| Compound | Symmetry | Functional | Energy of formation [eV per atom] |
|---|---|---|---|
| W₂TaScC₄ | Pnma | r2SCAN | -0.5 |